beta-silicon nitride (space group No. 176), Pt interstitial defect (Pt_i), charge +1, spin 1/2, about Ci symmetry, nucleus: Si with 4 N at 1.73 to 1.74 Å, 5.65 Å from the atom with the most spin, mean of 2 alike
functional: PBEsol on HSE06 geometries
∫(ρ↑ − ρ↓) dV over the atom's Voronoi cell: 0.001 electrons

α-quartz silica (space group No. 154), Ir on the Si site (IrSi), charge 0, spin 3/2, about C1 symmetry, nucleus: Si with 4 O at 1.61 to 1.62 Å, 3.18 Å from the atom with the most spin
functional: r2SCAN on HSE06 geometries
∫(ρ↑ − ρ↓) dV over the atom's Voronoi cell: 0.009 electrons

zinc-blende SiGe, Cu on the Si site (CuSi), an ordered alloy, charge -2, spin 1/2, about Cs symmetry, nucleus: Si with 4 Ge at 2.41 Å, 5.88 Å from the atom with the most spin, mean of 2 alike
functional: PBEsol on HSE06 geometries
∫(ρ↑ − ρ↓) dV over the atom's Voronoi cell: 0.035 electrons

diamond cubic Si (space group Fd-3m), B on Si's site next to interstitial Co, charge 0, spin 1, about C3v symmetry, nucleus: Si with 4 Si at 2.36 to 2.39 Å and 1 Co at 2.79 Å, 2.79 Å from the atom with the most spin, mean of 3 alike
functional: r2SCAN on HSE06 geometries
∫(ρ↑ − ρ↓) dV over the atom's Voronoi cell: 0.002 electrons

4H-silicon carbide, P-C pair (P_Si–C_i), 4H polytype, charge 0, spin 1/2, on the hexagonal site of Si, about Cs symmetry, nucleus: P with 4 C at 1.67 to 1.82 Å, part of the defect, 1.67 Å from the atom with the most spin
functional: DD-PBE0 on HSE06 geometries
∫(ρ↑ − ρ↓) dV over the atom's Voronoi cell: 0.038 electrons

monoclinic IGZO (space group No. 10), Mg-F pair (Mg_Zn–F_i), Ga and Zn ordered in rows, charge 0, spin 1/2, about C1 symmetry, nucleus: Ga with 5 O at 1.88 to 2.12 Å, 3.55 Å from the atom with the most spin
functional: HSE
remark: a lower, rearranged state exists
∫(ρ↑ − ρ↓) dV over the atom's Voronoi cell: 0.001 electrons
N_s↑ − N_s↓ in the atom's PAW sphere: -0.002 electrons
d contribution to the site's PAW-sphere spin magnetisation: 0.003 electrons

rutile SnO2 (space group P42/mnm), Ti on Sn's site, charge +1, spin 1/2, about C2v symmetry, nucleus: Sn with 6 O at 2.05 to 2.09 Å, 4.83 Å from the atom with the most spin, mean of 4 alike
functional: HSE
∫(ρ↑ − ρ↓) dV over the atom's Voronoi cell: 0.000 electrons

monoclinic hafnium oxide (space group No. 14), Al on the Hf site (AlHf), charge +1, spin 1, about C1 symmetry, nucleus: Hf with 7 O at 2.03 to 2.25 Å, 2.25 Å from the atom with the most spin
functional: DD-PBE0 on HSE06 geometries
remark: a lower, rearranged state exists
∫(ρ↑ − ρ↓) dV over the atom's Voronoi cell: -0.020 electrons

orthorhombic disilicon dinitride oxide (space group No. 36), F-vacancy pair (FO–VSi), charge -2, spin 1/2, about C1 symmetry, nucleus: Si with 3 N at 1.63 to 1.79 Å and 1 O at 1.66 Å, 4.46 Å from the atom with the most spin
functional: DD-PBE0 on HSE06 geometries
∫(ρ↑ − ρ↓) dV over the atom's Voronoi cell: 0.004 electrons

β-gallium oxide, C-C pair (CO–CO), charge -1, spin 1/2, on the O site with 3 Ga at a mean 1.87 Å and the O site with 3 Ga at a mean 1.87 Å, about C2h symmetry, nucleus: C with 1 C at 1.47 Å and 3 Ga at 1.99 Å, part of the defect and with the most spin, mean of 2 alike
functional: r2SCAN on HSE06 geometries
∫(ρ↑ − ρ↓) dV over the atom's Voronoi cell: 0.277 electrons